DFT-r2SCAN gives substitutional Ta on the Ru site in amorphous Ru72B28 (mean over sites) (remark: not checked against measurements; a learned potential made the glass; only 2 sites gave a value; sites were chosen for an easy hop of the host's atom) an Em (hop into adjacent Ru vacancy) of 0.82 eV.

RPBE on r2SCAN geometries gives Nb on Ru's site in amorphous Ru50Ti50 (mean over sites) (remark: not checked against measurements; a learned potential made the glass; only 2 sites gave a value; sites were chosen for an easy hop of the host's atom) an Em (hop into adjacent Ru vacancy) of 0.50 eV.